## AlAu3Mn [P2_1/m]
DFT-PBEsol results
magnetic moment: 0.79 μB/atom

## Ag2Cu2Rh3 [Amm2]
DFT-PBEsol results
magnetic moment: 0.04 μB/atom

## FeLi6O4 [P1]
PBE+U results
magnetic moment: 0.36 μB/atom

## Co4GeLa2Sb3 [P-4m2]
DFT-r2SCAN results
magnetic moment: 0.20 μB/atom

## MnFePtNi [Pmmm], at 3 GPa
TPSS results
magnetic moment: 0.00 μB/atom

## FePtPd2 [P3m1], spins parallel
DFT-PBEsol results
magnetic moment: 0.92 μB/atom

## CrCo2Ge [P4/mmm], +1.6% biaxial strain in the (110) plane
OFR2 results
magnetic moment: 1.00 μB/atom

## AgAlCo2 [P4/mmm]
rev-vdW-DF2 results
magnetic moment: 0.50 μB/atom

## Fe5Sn [P-3m1], -4.5% biaxial strain in the (0001) plane
WC results
magnetic moment: 1.75 μB/atom

## VZrS2Se2 [P-3m1], at 3 GPa
revTPSS results
magnetic moment: 0.17 μB/atom

## Al2CoCrPt2Ti2 [Pmmm], +0.75% uniaxial strain along [100]
DFT-r2SCAN results
remark: doubtful
magnetic moment: 0.13 μB/atom

## IrSiU [Pnma], +0.5% biaxial strain in the (001) plane
DFT-r2SCAN results
magnetic moment: 0.60 μB/atom

## RhFe7 [Fm-3m], on the lattice of RhNi7
r2SCAN-L results
magnetic moment: 2.25 μB/atom

## CoMn4Ni3 [Fmm2]
DFT-PBEsol results
magnetic moment: 0.00 μB/atom

## Hf5Co4Ge [P4/mmm]
DFT-HSE06 results
remark: doubtful
magnetic moment: 0.47 μB/atom

## Co2Fe3NiPt6 [Amm2], at 4.5 GPa
DFT-PBEsol results
magnetic moment: 1.26 μB/atom

## CrI3Rb [C2/m], spins alternating (001) planes
DFT-PBEsol results
magnetic moment: 0.00 μB/atom

## AlCuF6 [P-3]
WC results
remark: doubtful
magnetic moment: 0.08 μB/atom

## cubic perovskite TlNiF3 [Pm-3m], +2% biaxial strain in the (110) plane, other dimensions held
Hartree-Fock results
magnetic moment: 0.00 μB/atom
expt.: unstrained TlNiF3 (6H, P63/mmc): saturation moment per atom 0.084 μB (77 K)

## CuF4Pb [C2/m]
DFT-HSE06 results
magnetic moment: 0.17 μB/atom

## Al2CoMnPd2Ti2 [P-4m2]
DFT-HSE06 results
remark: doubtful
magnetic moment: 0.24 μB/atom

## PuAl3 [R-3m]
DFT-HSE06 results
remark: not the ground state
magnetic moment: 1.29 μB/atom

## B4Mn2W [Immm], +4.5% biaxial strain in the (010) plane, other dimensions held
DFT-PBEsol results
magnetic moment: 0.51 μB/atom

## BaO6RhSc [P-31c]
BEEF-vdW results
magnetic moment: 0.22 μB/atom